DFT results

Compound; Space group; Case; measured; Theory; Remark; Result
cesium cadmium bromide (CsCdBr3); Imma; gap: HSE06, wavelength: 589, thickness: 500; CsCdBr3 (hexagonal, P63/mmc): refractive index = 1.76 (at 1000 nm); an independent-particle absorption spectrum (r²SCAN+rVV10, shifted to HSE06's gap); -; "theoretical height of the onset of absorption above the band gap 0.43 eV; refractive index at 589 nm 2.04; birefringence at 589 nm 0.000"
La4Co3O10; Fmm2; -; -; r²SCAN+U; the magnetic order is undecided; net moment 0.41 μB per atom